{"compound": "barium metatantalate", "space_group": "C2/m, #12", "measured": "BaTa2O6 (hexagonal, P6/mmm): density = 7.65 g/cm³ (experimental density)", "method": "HSE06 hybrid DFT", "density [g/cm³]": 6.993, "mean distance to the nearest neighbour [Å]": 1.966, "lattice constant a [Å]": 9.991, "lattice constant b [Å]": 3.901, "lattice constant c [Å]": 7.881, "β of the conventional cell [°]": 113.0}